Simulation summary

Task: estimate the SevenNet-0 (machine-learned potential) result for Sr₈Ir₄CoPd₃ [R3m].
Answer: C11 54.96 GPa, C12 47.52 GPa, C13 0.04 GPa, C33 0.07 GPa and C44 -0.03 GPa

Task: estimate the r²SCAN result for Pt3Cu4 [R3m] (+1.5% biaxial strain in the (10-10) plane).
Answer: atomic volume 13.7 Å³ per atom

Task: estimate the r²SCAN result for LaC2 [Fm-3m] (on the lattice of LaN2).
Answer: mean density of states in a window of roughly ±0.2 eV centred on EF 0.836 states/eV per atom and average Fermi velocity 5.426 10⁵ m/s

Q: What does LDA give for LaHg₂Cd [Fm3̄m]?
A: The atomic volume is 23.7 Å³ per atom.

Q: What does LDA give for Na₂FeC₅N₆H₄O₃ [Pnnm] (ε_biax = -3% in the (001) plane) (remark: doubtful)?
A: The directional harmonic mean hole mass ⟨1/mh*⟩⁻¹ is 5.168 m₀.

Q: What does HSE06 give for PbSi4O9 [C2]?
A: The θD^el is 597.8 K.

Task: estimate the r²SCAN result for CuAlSTe [P1].
Answer: CBM effective mass 0.27 m₀

Q: What does PBEsol give for Sr2AuAsO6 [C2/m] (+0.75% biaxial strain in the (010) plane) (remark: doubtful)?
A: The directional harmonic mean hole mass ⟨1/mh*⟩⁻¹ is 3.069 m₀.